{"compound": "Hf5Se6Te4", "space_group": "Cm", "system": "sheet, 2 layers", "method": "HSE06+D3(BJ)", "computed energy band gap [eV]": 0.38}
{"compound": "AcSCl", "space_group": "F-43m", "system": "(1 1 0) surface plane, film 12.3 angstroms in thickness", "method": "r²SCAN", "computed energy band gap [eV]": 3.65}
{"compound": "WPd12", "space_group": "Im-3", "method": "HSE06", "computed energy band gap [eV]": 0.00}
{"compound": "CrSn2", "space_group": "Fddd", "method": "HSE06", "remark": "not the ground state", "computed energy band gap [eV]": 0.00}
{"compound": "Hf3Pt2PdZnIn2", "space_group": "Amm2", "system": "(0 1 0) surface plane, film 12.9 angstroms in thickness", "method": "HSE06", "computed energy band gap [eV]": 0.00}
{"compound": "LaGa3Al", "space_group": "I4mm", "system": "(100) surface, 4.5 Å film", "method": "PBEsol", "computed energy band gap [eV]": 0.00}
{"compound": "BaCoO2", "space_group": "P3121", "system": "(10-10) surface plane, film 6.6 angstroms in thickness", "method": "HSE06", "computed energy band gap [eV]": 2.91}
{"compound": "YPdGa", "space_group": "Pnma", "system": "(0 0 1) surface plane, film 11.3 angstroms in thickness", "method": "HSE06", "computed energy band gap [eV]": 0.00}